Calculated properties

| Formula | Space group | experimental value | Functional | Remark | Result |
|---|---|---|---|---|---|
| CrTi2V2S6 | #148 | - | DFT (r2SCAN) | - | largest atomic moment 3.05 μB; magnetisation 0.38 T; size of the spin polarisation at Fermi level 100 %; lead of parallel spins over the best other order -85 meV per magnetic atom |
| Mn3Ru | #71 | - | DFT (r2SCAN) | - | bulk modulus 128 GPa |
| Sc2GeSe4 | #227 | - | r²SCAN+rVV10 | - | shear modulus 8 GPa; Young's modulus 24 GPa |
| infinite-layer SrCuO2 | P4/mmm | - | r²SCAN+U | - | net moment per magnetic atom with spins free to turn 0.00 μB |
| Bi14Mo5O36 | #5 | - | hybrid DFT (HSE06) | - | theoretical band gap 3.53 eV |
| TaTcO4 | #109 | - | DFT (r2SCAN) | - | largest atomic moment 1.05 μB; magnetisation 0.00 T; lead of parallel spins over the best other order -178 meV per magnetic atom |
| Ca3Ni4B4N3 | I4/mmm | - | r²SCAN+DMFT at 600 K with a fixed double counting, paramagnetic | - | paramagnet's gap by DMFT 0.0 eV; mass enhancement by DMFT 1.11; electronic heat capacity coefficient γ by DMFT, per formula unit 12.7 mJ/(mol K²); largest instantaneous local moment along one axis by DMFT 1.00 μB; paramagnet's largest lasting local moment along one axis by DMFT 0.03 μB |
| Fe2CuGe | #164 | - | DFT (r2SCAN) | the magnetic order is undecided | net moment 0.00 μB/atom |
| Cu2RuO5 | #4 | - | DFT (r2SCAN) | - | net moment 0.04 μB/atom |
| La2YSe | P4/nmm | - | DFT (r2SCAN) | - | volume 33.0 Å³/atom |
| SrCdGe | #62 | - | r²SCAN+rVV10 | - | energy of formation -0.58 eV/atom |
| BaB2C4 | #63 | - | DFT (r2SCAN) | - | net moment 0.00 μB/atom |
| LaNdAcMnPO3Te | P4/nmm | - | hybrid DFT (HSE06) | 4f moments left out | net moment 0.00 μB/atom |
| InMo2N3 | #194 | - | DFT (r2SCAN) | - | density 8.15 g/cm³; energy above competing phases 69 meV/atom; cohesive energy 5.06 eV/atom; states at Fermi level 0.26 per eV per atom |
| LiMgGeNbO6 | #146 | - | DFT-PBEsol | - | shear modulus 99 GPa; Young's modulus 247 GPa |
| ordered Zr0.5Ti0.5O2 | #65 | Zr0.5Ti0.5O2 (orthorhombic, Pbcn): density 5.06 g/cm³ | DFT (r2SCAN) | - | density 4.84 g/cm³; cohesive energy 7.08 eV/atom |